{"compound": "hexagonal silicon carbide (SiC)", "space_group": "P63mc", "system": "chlorine replacing carbon at the silicon-core 90° Shockley partial basal dislocation, 4H polytype, Burgers vector 1/3⟨1-100⟩, line along ⟨11-20⟩, glide plane (0001), core structure: glide set, with the double-period reconstruction, one defect per 12.3 Å of line", "method": "DFT-r2SCAN", "remark": "this method missed its lab check in Si", "defect–dislocation binding energy at E_F = E_V + 0.48 eV, positive for attraction [eV]": 1.51, "defect–dislocation binding energy at E_F = E_V + 2.4 eV, positive for attraction [eV]": 1.80}
{"compound": "cubic silicon (Si)", "space_group": "Fd-3m", "system": "W_Si at a 60-degree perfect dislocation, Burgers vector 1/2⟨110⟩, line along ⟨110⟩, glide plane (111), core structure: glide set, with a 5/7 ring and its core atoms paired along the line, one defect per 15.4 Å of line", "method": "HSE06 on r²SCAN geometries", "remark": "the same calculation in r2SCAN missed its lab check", "binding energy to the dislocation in charge state 0 (positive = attractive) [eV]": 1.11}
{"compound": "cubic indium(III) phosphide (InP)", "space_group": "F-43m", "system": "Mn substituting for In at the P core of a 90° Shockley partial, Burgers vector 1/6⟨112⟩, line along ⟨110⟩, glide plane (111), core structure: glide set, with the double-period reconstruction, one defect per 16.7 Å of line", "method": "HSE06 on r²SCAN geometries", "remark": "the same calculation in r2SCAN missed its lab check in Si; includes the potential of a charged line, which depends on the cell", "defect–dislocation binding energy at E_F = E_V + 0.55 eV, positive for attraction [eV]": 0.59, "defect–dislocation binding energy at E_F = E_V + 1.35 eV, positive for attraction [eV]": 0.59}